Computed values

At the r2SCAN+rVV10 level, monoclinic (P21/c) Hf0.5Zr0.5O2 with Ta on 12.5% of the cation sites and N on 6.25% of the anion sites (stress-free, one quasi-random Hf14Zr14Ta4O60N4 cell) shows a lattice angle β of 99.3 deg and a cell volume normalised by the number of cation sites of 34.37 Å³.
At the HSE06-D3(BJ)//r2SCAN+rVV10 with a CCSD(T) cluster correction level, the etch step (*N)2(*NH)SiF + Cl(g) → (*N)2SiClF + *NH• (Cl• breaking the Si-N back bond (to *NH), from the Si side) on β-Si3N4(0001) with 6.0 F and 6.0 NH per nm² (1.50 nm² cell) (remark: not checked against measurements; the gas has taken charge in one state, which semilocal DFT tends to put too low; without the halogen atom's spin-orbit coupling) shows an initial-state adsorption energy E_ads (negative values indicate binding) of 0.03 eV.
According to rev-vdW-DF2//r2SCAN+rVV10, GaN(0001) with a 3/4 ratio of F to top-layer Ga, after replacement of 1.9 N per nm² with 3 F per N (periodic surface cell, 1.05 nm² in area) (remark: the polar slab has an unscreened field) has a shift of the vacuum level from the unmodified surface, relative to the potential deep in the slab of -0.20 eV.
According to rev-vdW-DF2, the reaction Ti(CH3NCH2)(N(CH3)2)* → Ti(N(CH3)2)* + CH3NCH2* on Al-terminated Al3Ti(110) precovered with 8.6 C per nm² (slab area 1.4 × 10⁻¹⁴ cm² per cell) (remark: this method missed its lab check on clean surfaces' barriers; the surface itself rearranges; the layer rearranges into a higher form than its reference, and a lower one may exist; the layer has a lower arrangement that the search missed; the barrier may be too high, as the path starts above the reactants' lowest state; may include a further rebuilding of the surface) has an activation energy from the adsorbed reactant of 1.62 eV.
At the binary-encounter-Bethe (BEB) theory on G0W0 levels//ωB97X-D3(BJ) level, gaseous MoOCl(NMe2) (name: chloro(dimethylamido)oxomolybdenum) (remark: not checked against measurements; a ground state's spin is unsure) shows a total electron-impact ionization cross section at the peak of 18.5 Å² and an electron energy at which the ionization cross section peaks of 76 eV.
According to DFT (r2SCAN), an SnS-type monolayer of PbGeSSe (Ge and S above, Pb and Se below) (in a form that is relaxed from a start with the two planes slid opposite ways, and the metals close together between the chalcogens, on the polar form's lattice) (remark: not checked against measurements) has a ΔE vs. the polar structure of 196.57 meV per 4-atom cell.
At the HSE06-D3(BJ)//r2SCAN+rVV10 level, the etch step (*Ge)SiBr3 + Br(g) → *Ge• + SiBr4(g) (Br• breaking the last Si-Ge back bond, from the Si side) on Ge(111) with every top Ge atom bearing a single H (periodic surface cell, 1.25 nm² in area) (remark: this method missed its lab check on barriers; a barrierless path may exist; its electronic state is in doubt; semilocal DFT tends to lower or remove radicals' barriers; the gas has taken charge in one state, which semilocal DFT tends to put too low) shows an activation energy Ea, referenced to the adsorbed state of 0.30 eV.
At the DFT (r2SCAN) level, a Zn atom (bonded to 4 O; 2.43 Å from the defect) at an O vacancy (charge +2; the missing O was bonded to 2 In and 2 Zn; nearest metals In at 2.1 Å, Zn at 2.4 Å, In at 2.6 Å, Zn at 2.8 Å and Zn at 2.8 Å) in amorphous In-Ga-Zn oxide (In:Ga:Zn = 5:1:3) (remark: such values missed their lab check; a learned potential made the glass; includes a lasting rearrangement of the glass) shows a ⁶⁷Zn quadrupole coupling C_Q (eQV_zz/h) of 29.5 MHz and an electric-field-gradient (EFG) asymmetry η of 0.68.
At the transition-state theory on PBEsol level, an isolated Ni adatom at the B-type step (triangular microfacet) on Pd(111) (remark: the same calculation in r2SCAN+rVV10 missed its lab check on barriers) shows a k_edge per path for hopping along the step foot (T = 25 °C) of 520000 s⁻¹, a k_edge per path for hopping along the step foot (T = 100 °C) of 1.1e+07 s⁻¹, a k_edge per path for hopping along the step foot (T = 250 °C) of 3.8e+08 s⁻¹ and a k_edge per path for hopping along the step foot (T = 400 °C) of 2.7e+09 s⁻¹.
At the LAK on r2SCAN geometries level, an O atom (bonded to 3 In and 1 Zn; 2.78 Å from the defect) at interstitial H (charge -1; as a hydroxyl; nearest metals In at 2.4 Å, In at 2.6 Å, Zn at 2.6 Å, Zn at 2.8 Å and Ga at 2.9 Å) in amorphous InGaZnO4 (cooled at 270 K/ps) (remark: such values missed their lab check; a learned potential made the glass; it may ionize in a larger cell; metals trap two of the electrons, and in HSE06 such forms are almost never as stable as charge +1; includes a lasting rearrangement of the glass) shows a ¹⁷O quadrupolar coupling constant C_Q of 3.38 MHz.
At the rev-vdW-DF2 level, η2-CuAl(001) (Al/Cu-terminated, axes b < c < a) with an OH adlayer (slab area 1.23 × 10⁻¹⁴ cm² per cell) (remark: not checked against measurements; the surface itself rearranges; may be far too high, as forms that rebuild the surface were set aside) shows a mean formation energy per adsorbate at 10.6 per nm², against H₂O(g) and H₂(g) of -1.35 eV.
According to r2SCAN+rVV10, the reaction La(OiPr)3* → La vacancy + La(OiPr)3(g) at a top La atom (originally bonded to 8 Cl) on (10-10)-oriented LaCl₃ surface (periodic surface cell, 1.96 nm² in area) (remark: not checked against measurements) has an E_des of the etch product of 5.23 eV.
According to PW6B95-D3(BJ)//ωB97X-D3(BJ), the product complex of the gas-phase protolysis Ta((CH3)3CN)(N(CH3)2)3 + HI → Ta((CH3)3CN)(N(CH3)2)2I + HN(CH3)2 (multiplicity = 1) (remark: not checked against measurements) has a relative enthalpy at 298 K (vs. separated reactants) of -151.4 kJ mol⁻¹.
At the r2SCAN on r2SCAN+rVV10 geometries level, intact adsorbed Mo(C6H6)2 on bare W(110) (coverage 0.88 per nm²) (remark: partly dissociated, with a bond stretched by over 18%) shows a work function (WF) of the surface with the adsorbed species of 3.31 eV.
At the RPBE//rev-vdW-DF2 level, Al(CH3)3 adsorbed on Al/Ni-terminated NiAl(110) precovered with 1.2 dmap per nm² (1.64 nm² cell, dmap: 1-dimethylamino-2-propoxide) (remark: the same calculation in rev-vdW-DF2 missed its lab check on clean surfaces; the layer rearranges into a lower form than its reference; the search may have missed a lower arrangement of the layer) shows an adsorption energy E_ads (negative = bound) of 0.03 eV.
According to DFT (r2SCAN), a Zn atom (bonded to 4 O; 3.29 Å from the defect) at an O vacancy with one H 4.0 Å away (charge -1; as H on metal; the missing O was bonded to 4 Zn; the metals nearest to the vacant site are In at 1.9 Å, Zn at 2.0 Å, Zn at 2.0 Å, Zn at 2.0 Å and In at 3.2 Å) in amorphous In-Zn oxide (In:Zn = 1:5) (remark: not checked against measurements; a learned potential made the glass; it may ionize in a larger cell; metals trap two of the electrons, and in HSE06 such forms are almost never as stable as charge +1; without the cell's charged background, about 0.2 eV higher per unit of positive charge; with the core hole its sign may differ) has a Zn 1s binding energy shift without final-state effects, relative to the Zn average in the defect-free film of 0.13 eV and a defect-induced initial-state shift in the Zn 1s binding energy of the same atom of 0.17 eV.